First-principles data

| compound | system | functional | remark | C_Q(⁷¹Ga) [MHz] | asymmetry ηQ of the quadrupole coupling tensor |
|---|---|---|---|---|---|
| InGaZnO4 in a low-density amorphous state at 4.75 g/cm³ | Ga atom (bonded to 4 O; 3.30 Å from the defect) at an O vacancy holding one H (charge -1; as H on metal; the missing O was bonded to 2 In and 1 Zn; nearest metals Zn at 1.8 Å, In at 2.3 Å, In at 2.3 Å, Ga at 3.2 Å and Ga at 3.7 Å) | r²SCAN | such values missed their lab check; a learned potential made the glass; metals trap two of the electrons, and in HSE06 such forms are almost never as stable as charge +1 | 26.6 | 0.30 |